Simulation summary

When AgAlTeSe [Cc] is calculated with DD-r2SCANH with spin-orbit coupling, the computed band gap is 2.41 eV.
We ran HSE on YbZn$_{2}$As$_{2}$ [P$\bar{3}$m1] and found that its computed band gap is 0.63 eV.
When ordered Ba$_{0.125}$Sr$_{0.875}$Cu$_{2}$SiSe$_{4}$ [I222] is calculated with r2SCANh, the computed band gap is 1.94 eV.
We ran HSE on cubic perovskite CsCaF3 [Pm-3m] and found that its computed band gap is 9.35 eV.
We ran HSE on KBiGeTe3 [P3m1] and found that its computed band gap is 1.41 eV.
When Ba$_{6}$ThO$_{8}$ [Fm$\bar{3}$m] is calculated with HSE, the computed band gap is 4.09 eV.
When Ba$_{4}$Bi$_{2}$O [I4mm] is calculated with HSE, the computed band gap is 1.07 eV.
When Cu$_{2}$ZnSiSe$_{3}$S [Cm] is calculated with HSE, the computed band gap is 1.82 eV.
We ran HSE on Ba$_{2}$YCoO$_{5}$ [P2$_{1}$/c] and found that its computed band gap is 3.32 eV.
We ran r²SCAN on PtGeTe [P2$_{1}$3] and found that its computed band gap is 0.36 eV.
We ran r²SCAN on CuZr$_{12}$Sn$_{3}$O$_{32}$ [I$\bar{4}$3m] and found that its computed band gap is 0.96 eV.
When Cs$_{2}$Y$_{2}$Sb$_{2}$Se$_{9}$ [C2/m] is calculated with HSE, the computed band gap is 1.46 eV.
We ran HSE on AgMg$_{2}$InS$_{4}$ [Cm] and found that its computed band gap is 1.70 eV.
We ran r²SCAN on Pb$_{15}$Zr$_{16}$TiO$_{48}$ [P1] (NM calculation) and found that its computed band gap is 1.29 eV.
We ran r2SCAN0 on Na$_{2}$WO$_{4}$ [Fd$\bar{3}$m] and found that its computed band gap is 8.00 eV.
We ran r²SCAN on Er2C2Se [C2/c] (remark: 4f levels left out) and found that its computed band gap is 0.00 eV.
When Y$_{2}$O$_{2}$(CO$_{3}$) [Cmcm] is calculated with TASK, the computed band gap is 5.98 eV.
We ran r2SCAN+U on VMo$_{31}$O$_{48}$ [R3] and found that its computed band gap is 1.55 eV.
We ran QSGW on Ag$_{2}$HgGeTe$_{2}$Se$_{2}$ [C2] and found that its computed band gap is 0.80 eV.
When Ca$_{5}$Ti$_{2}$N$_{6}$ [C2/c] is calculated with HSE, the computed band gap is 2.80 eV.
When Zr$_{3}$Ta$_{3}$N [Fd$\bar{3}$m] is calculated with r²SCAN, the computed band gap is 0.00 eV.
We ran r2SCAN+rVV10 on DyPoBr [Pmmn] (remark: 4f levels left out) and found that its computed band gap is 1.13 eV.
We ran HSE on Na$_{5}$H$_{13}$C$_{4}$P$_{2}$O$_{16}$ [C2/c] and found that its computed band gap is 7.00 eV.
We ran r2SCAN+rVV10 on Ca$_{3}$Ga$_{2}$P$_{4}$ [C2/c] and found that its computed band gap is 1.30 eV.